First-principles data

Task: estimate the r2SCAN+rVV10 with HSE06 band edges result for ML bismuth selenide in contact with titanium disulfide (remark: this method failed a lab check: a barrier's change between two contacts, against spectra).
Answer: electron barrier 0.269 eV

Task: estimate the r2SCAN+rVV10 with HSE06 band edges result for ML bismuth oxyiodide in contact with aluminum(110) (remark: this method failed a lab check: a barrier's change between two contacts, against spectra).
Answer: electron barrier -0.661 eV